crystal & symmetry & case & theory & result \\
\hline
Ru4GeSi3 & R3 & at 8 GPa & DFT-LDA & computed band gap 0.18 eV \\
Cs2PuCl6 & P-3m1 & (11-20) plane strained biaxially by +1.6% & HSE06 hybrid DFT & computed band gap 3.06 eV \\
ordered Cd0.25Zn0.75O & P-43m & - & DFT (PBEsol) & average volume per atom 12.7 Å³ per atom \\
In3Al2N4As & R3m & (10-10) plane strained biaxially by -1% & DFT (PBEsol) & average volume per atom 15.4 Å³ per atom \\